HISS predicts that orthorhombic RuLaGeSi2 [Fmm2] has a density of states within about 0.4 eV of the Fermi energy of 0.285 states/eV per atom.